[r2SCAN-D4/SMD//B3LYP-D4] oxidation of the Ga–As bond in the GaAs cluster model Ga(OH)₂(H₂O)-AsH₂ by H₂O₂ in aqueous solution, microsolvated by 3 additional waters, etchant at 1 mol L⁻¹, alternative to the lowest-energy path found, oxidation in a single step (remark: this method missed its lab check; the metal has fewer neighbors than in many solids, so may react far more easily than its film; the metal may hold too few waters; ωB97M-V's barriers on metals are below measured ones): Gibbs energy barrier at 25 °C (largest rise from the reactants or any minimum reached first) = 61.1 kJ/mol
[ωB97M-V/C-PCM//B3LYP-D4] Si(OH)₃-CF₃ cluster (modelling a low-k film, as deposited or after a plasma) undergoing H₃O⁺-assisted hydrolysis of its Si-C bond in water, microsolvated by 3 extra waters, 1 mol/L etchant, associative route, not the most favorable path found (remark: this method missed its lab check; probably too high, as the hydronium must stay beside the bond): Gibbs energy barrier at 25 °C (largest rise from the reactants or any minimum reached first) = 181.3 kJ/mol
[r2SCAN-D4/SMD//B3LYP-D4] OH⁻-mediated Si–N bond breaking in the SiF₃-N(SiH₃)₂ cluster model of silicon nitride in water, etchant conc. 1 M, 6 added explicit waters, 2nd alternate to the lowest path located, associative type (remark: this method missed its lab check; rough, as a constrained structure stands in for a saddle; ωB97M-V's Si-N barriers are far below those from measured etch rates): Gibbs energy barrier at 25 °C (largest rise from the reactants or any minimum reached first) = 63.5 kJ/mol
[r2SCAN-D4/SMD//B3LYP-D4] the aqueous oxidation of the Si-C bond of Si(OH)2F-CH2SiH3 (a cluster model of SiC or SiCO) by H2O2, 3 further explicit waters, etchant at 1 mol/L, multistep oxidation (remark: this method missed its lab check): Gibbs energy barrier at 25 °C (largest rise from the reactants or any minimum reached first) = 90.6 kJ/mol, log10 of the Eyring rate per bond in s⁻¹ (25 °C, 1 mol/L of etchant) = -3.1
[ωB97M-V/SMD//B3LYP-D4] the aqueous cleavage of the Ge-O bond of Ge(OH)3-OH by H2O2 (keeping its O-O bond), 3 further explicit waters, etchant at 1 mol/L, associative path (remark: this method missed its lab check): Gibbs energy barrier at 25 °C (largest rise from the reactants or any minimum reached first) = 55.5 kJ/mol, log10 of the Eyring rate per bond in s⁻¹ (25 °C, 1 mol/L of etchant) = 3.1, log10 of the second-order Eyring rate constant per bond in L mol⁻¹ s⁻¹ (25 °C, dilute limit) = 3.1
[r2SCAN-D4/SMD//B3LYP-D4] the aqueous cleavage of the Si-Si bond of Si(SiH3)F2-SiH3 (a cluster model of silicon) by water, 1 further explicit water, in pure water, direct path with no adduct (remark: this method missed its lab check): Gibbs energy barrier at 25 °C (largest rise from the reactants or any minimum reached first) = 101.9 kJ/mol, log10 of the Eyring rate per bond in s⁻¹ (25 °C, in pure water) = -5.1
[PBE0-D3(BJ)/SMD//B3LYP-D4] the aqueous cleavage of the Hf-O bond of Hf(OH)3-OSi(OH)3 (a cluster model of a silicate of Hf) by H3PO4, 3 further explicit waters, etchant at 1 mol/L, a path on which the metal first binds the new group (remark: this method missed its lab check; the metal has fewer neighbors than in many solids, so may react far more easily than its film; the metal may hold too few waters; ωB97M-V's barriers on metals are below measured ones; forms with a further bridge, which can be much lower, were left out): Gibbs energy barrier at 25 °C (largest rise from the reactants or any minimum reached first, even off the path) = 52.1 kJ/mol, log10 of the Eyring rate per bond in s⁻¹ (25 °C, 1 mol/L of etchant) = 3.7
[ωB97M-V/SMD//B3LYP-D4] H₂O₂/HF-mediated oxidation of the Ge-Ge bond of GeH(OH)₂-GeH₃ (cluster model for Ge) in water, microsolvated by 3 additional waters, 1 M etchant with its components preassociated, oxidation via a stepwise route (remark: this method missed its lab check; ωB97M-V's barriers for Ge and SiGe are far above those from measured etch rates): Gibbs energy barrier at 25 °C (largest rise from the reactants or any minimum reached first) = 116.0 kJ/mol, log10 of the Eyring rate per bond in s⁻¹ (25 °C, 1 mol/L of preassociated etchant) = -7.5
[ωB97M-V/C-PCM//B3LYP-D4] breaking of the silicon–nitrogen bond of Si(CH₃)₂(NH₂)-NHSiH₃, a cluster mimicking SiCN, by the F⁻ anion with the NH₄⁺ cation in water, 3 extra explicit H2O, [preassociated etchant] = 1 M, associative alternative to the lowest-energy path found (remark: this method missed its lab check; ωB97M-V's Si-N barriers are far below those from measured etch rates): Gibbs energy barrier at 25 °C (largest rise from the reactants or any minimum reached first) = 81.2 kJ/mol
[ωB97M-V/C-PCM//B3LYP-D4] Si–O bond-breaking reaction of the HF₂⁻ anion with the hafnium silicate cluster SiF₃-OHf(OH)₃ in water, microsolvated by 3 extra waters, 1 mol/L etchant, associative route, not the most favorable path found (remark: this method missed its lab check; the metal has fewer neighbors than in many solids, so may react far more easily than its film; the metal may hold too few waters; forms with a further bridge, which can be much lower, were left out): Gibbs energy barrier at 25 °C (largest rise from the reactants or any minimum reached first) = 55.6 kJ/mol
[PBE0-D3(BJ)/SMD//B3LYP-D4] the aqueous cleavage of the Si-O bond of SiF2-O in the ring SiF2O(SiH2O) (a cluster model of strained SiO2) by water (helped by H3PO4), 3 further explicit waters, etchant at 1 mol/L, an alternative to the lowest path found, associative path (remark: this method missed its lab check; rough, as a constrained structure stands in for a saddle): Gibbs energy barrier at 25 °C (largest rise from the reactants or any minimum reached first) = 26.0 kJ/mol
[PBE0-D3(BJ)/SMD//B3LYP-D4] the aqueous cleavage of the Si-N bond of Si(NH2)2(OH)-N(SiH3)2 (a cluster model of silicon nitride) by H2F3⁻, 3 further explicit waters, etchant at 1 mol/L, associative path (remark: this method missed its lab check; probably overstates the barrier, as another protonated group would leave first; ωB97M-V's Si-N barriers are far below those from measured etch rates): Gibbs energy barrier at 25 °C (largest rise from the reactants or any minimum reached first) = 76.9 kJ/mol, log10 of the Eyring rate per bond in s⁻¹ (25 °C, 1 mol/L of etchant) = -0.7
[ωB97M-V/C-PCM//B3LYP-D4] H₃PO₄-assisted hydrolysis of the Si–N bond in the silicon nitride cluster model SiF₃-NHSi(NH₂)₃ in aqueous solution, 3 extra explicit H2O, [etchant] = 1 M, associative pathway (remark: this method missed its lab check; ωB97M-V's Si-N barriers are far below those from measured etch rates): Gibbs energy barrier at 25 °C (largest rise from the reactants or any minimum reached first) = 28.0 kJ/mol, log10 of the Eyring rate per bond in s⁻¹ (25 °C, 1 mol/L of etchant) = 7.9
[r2SCAN-D4/SMD//B3LYP-D4] aqueous Ge–H oxidation of germanium, modeled as a Ge(GeH₃)F₂-H cluster, with peracetic acid as the oxidant, microsolvated by 3 additional waters, etchant at 1 mol L⁻¹, alternative to the lowest-energy path found, oxidation in a single step (remark: this method missed its lab check; ωB97M-V's barriers for Ge and SiGe are far above those from measured etch rates): Gibbs energy barrier at 25 °C (largest rise from the reactants or any minimum reached first) = 66.1 kJ/mol
[ωB97M-V/C-PCM//B3LYP-D4] Si–O bond cleavage of Si(C₂H₅)(CH₃)₂–OSiH₃ by the F⁻ anion in aqueous solution (cluster model of a silylated oxide or low-k dielectric film), 3 extra explicit H2O, [etchant] = 1 M, associative pathway (remark: this method missed its lab check): Gibbs energy barrier at 25 °C (largest rise from the reactants or any minimum reached first) = 88.3 kJ/mol, log10 of the Eyring rate per bond in s⁻¹ (25 °C, 1 mol/L of etchant) = -2.7
[ωB97M-V/C-PCM//B3LYP-D4] the aqueous oxidation of the Si-As bond of Si(OH)3-AsH2 (a cluster model of arsenic-doped silicon) by peracetic acid, 3 further explicit waters, etchant at 1 mol/L, a second alternative to the lowest path found, multistep oxidation (remark: this method missed its lab check): Gibbs energy barrier at 25 °C (largest rise from the reactants or any minimum reached first) = 103.2 kJ/mol